Simulation summary

Pd5Ni in P-62m | r2SCAN | 3d-projected local density of states at the Fermi level per eV per nickel atom: 0.59 | 4d-projected local density of states at the Fermi level per eV per palladium atom: 0.97